| crystal | system | functional | remark | result |
|---|---|---|---|---|
| CO* on m-HfO2(001) fluorinated with 7.6 bridging F per nm² | coverage 0.95 × 10¹⁴ cm⁻², molecular state | r2SCAN+rVV10 | not checked against measurements; one of several forms of this termination; the surface is metastable, as it has a lower form | ΔE_ads (negative means binding) -0.63 eV |
| AlCl3 on OH/H-terminated GaN(10-10), one OH per top Ga and one H per top N | coverage 1.01 × 10¹⁴ cm⁻², molecular state | ωB97M-V//r2SCAN+rVV10 | not checked against measurements; counts from the monomer, though the vapour can be largely dimers; at best metastable, as a reacted form is lower in r2SCAN+rVV10 | ΔE_ads (negative means binding) -2.40 eV |
| Al(CH3)2F/W(110) adsorption system | - | optB88-vdW//rev-vdW-DF2 | the same calculation in rev-vdW-DF2 missed its lab check; a bond is so stretched that an adsorbate may be little more than its pieces; some starts fell apart, so it may be short-lived | binding energy to the surface (negative if bound) -1.77 eV; formation energy w.r.t. Al(s) + CH4(g) + HF(g) + H2(g) -2.10 eV |
| CoCp2 adsorbed on bare Si0.5Ge0.5(100), with buckled dimers (p(2×2)) | coverage 0.82 × 10¹⁴ cm⁻², molecular state | ωB97M-V//r2SCAN+rVV10 | the same calculation in r2SCAN+rVV10 missed its lab check; partly dissociated, with a bond stretched by over 18%; one random arrangement of the alloy | ΔE_ads (negative means binding) -1.76 eV |
| SiBrCl3* on Si-terminated TaSi2(10-12) | - | rev-vdW-DF2 | this method missed its lab check | binding energy to the surface (negative if bound) -0.45 eV; formation energy with HCl(g), SiH4(g), HBr(g) and H2(g) as reference species -3.55 eV |
| Si(100)-(2×1) with one OH and one H on each dimer (OH all on the same side of the row) and adsorbed MoO2Cl2 | coverage 0.85 × 10¹⁴ cm⁻², molecular state | RPBE-D3//r2SCAN+rVV10 | not checked against measurements; at best metastable, as a reacted form is lower in r2SCAN+rVV10 | ΔE_ads (negative means binding) -0.72 eV |
| AlMe2Cl adsorbed on AlN(10-10), with one F on each top Al and one H on each top N | coverage 1.08 × 10¹⁴ cm⁻², molecular state | rev-vdW-DF2//r2SCAN+rVV10 | not checked against measurements; counts from the monomer, though the vapour can be largely dimers | ΔE_ads (negative means binding) -0.97 eV |
| O3 adsorbate on Si–CH3-functionalized α-cristobalite SiO2(101) (Si–CH3: 4.9 nm⁻²) | coverage 0.61 × 10¹⁴ cm⁻², molecular state | r2SCAN+rVV10 | not checked against measurements; at best metastable, as a reacted form is lower in r2SCAN+rVV10 | ΔE_ads (negative means binding) -0.24 eV |
| Ru(dmpd)2 adsorbed on Ru(10-11) | dmpd: 2,4-dimethylpentadienyl | optB88-vdW//rev-vdW-DF2 | the same calculation in rev-vdW-DF2 missed its lab check | binding energy to the surface (negative if bound) -1.23 eV; formation energy relative to Ru(s), CH4(g) and H2(g) 12.71 eV |
| SiH3N(CH3)2* on Si-terminated Mo3Si(110) | - | optB88-vdW//rev-vdW-DF2 | the same calculation in rev-vdW-DF2 missed its lab check | binding energy to the surface (negative if bound) -2.10 eV; formation energy with CH4(g), NH3(g), SiH4(g) and H2(g) as reference species -0.52 eV |
| SiH(NMe2)3 adsorbed on fluorinated wurtzite ZnO(10-10), with 11.9 F per nm² | coverage 0.75 per nm², intact | ωB97M-V//r2SCAN+rVV10 | not checked against measurements; the surface is metastable, as it has a lower form; a bond of the surface opens | ΔE_ads (negative means binding) -1.61 eV |
| tmeda adsorbed on Ni/Si-terminated NiSi(010) (axes b < a < c) | tmeda: tetramethylethylenediamine | rev-vdW-DF2 | this method missed its lab check | binding energy to the surface (negative if bound) -1.53 eV; formation energy referenced to gas-phase CH4, NH3 and H2 4.21 eV |
| CH2CO adsorbed on Co(0001) | - | optB88-vdW//rev-vdW-DF2 | the same calculation in rev-vdW-DF2 missed its lab check | binding energy to the surface (negative if bound) -1.35 eV; formation energy referenced to gas-phase CH4, H2O and H2 2.43 eV |
| HCOOH/Ir(211) adsorption system | - | RPBE//rev-vdW-DF2 | the same calculation in rev-vdW-DF2 missed its lab check | binding energy to the surface (negative if bound) -0.47 eV; formation energy referenced to gas-phase H2O, CH4 and H2 1.66 eV |
| Ta(NtBu)(NMe2)3 adsorbed on bare Cu(111) | coverage 0.67 per nm², intact | rev-vdW-DF2 | the same calculation in r2SCAN+rVV10 missed its lab check | ΔE_ads (negative means binding) -1.43 eV |
| MoOF3 adsorbed on Mo(321) | - | optB88-vdW//rev-vdW-DF2 | the same calculation in rev-vdW-DF2 missed its lab check | binding energy to the surface (negative if bound) -5.31 eV; formation energy w.r.t. Mo(s) + HF(g) + H2O(g) + H2(g) -5.61 eV |